H3PO4-assisted hydrolysis of the Si–N bond of Si(OH)-NH at a corner of the Si4(NH)6 cage (silicon nitride cluster model, other corners H-terminated) in aqueous solution, extra explicit H2O: 3, etchant: 1 M, path: second alternative to the lowest found, mechanism: associative | ωB97M-V/SMD//B3LYP-D4 (remark: this method missed its lab check; the vibrations don't confirm a saddle; ωB97M-V's Si-N barriers are far below those from measured etch rates) | overall free-energy barrier ΔG‡ (25 °C, largest climb from the reactants or any earlier minimum): 73.4 kJ mol⁻¹
dissociative electron attachment to gas-phase ReO(OH) yielding O⁻ and Re(OH) | CCSD(T)//ωB97X-D3(BJ) (remark: not checked against measurements; some of this molecule's thresholds have a large triples correction) | thermodynamic energy threshold E_thr at 0 K: 5.29 eV